First-principles data

| compound | symmetry | case | theory | result |
|---|---|---|---|---|
| thortveitite-type indium disilicate | - | +2% uniaxial strain along [001], other dimensions held | PBEsol | static dielectric constant 9 |
| Pb5SnZnS7 | R3m | - | r²SCAN | density 6.853 g/cm³; mean distance to the nearest neighbour 2.807 Å; lattice constant a 4.100 Å; lattice constant c 72.14 Å; mean distance from the S site to its 6 nearest neighbours 2.934 Å |